First-principles data

With r²SCAN on r²SCAN+rVV10 geometries, we obtain for a surface Ir atom (bonded to 9 Ir, and to N of the adsorbate; 0.1 Å above the adsorbate-free surface's top heavy atom) beside the adsorbed product of the step NMe2* → MeN=CH2* + H* (earlier: NMe2 is adsorbed alone) on bare Ir(111) (coverage 0.98 per nm²) (remark: the product may have lower forms) a ground-state partial charge on Ir from Bader analysis of 0.13 e and an Ir Bader charge (core-hole state, incl. hole charge) of -0.03 e.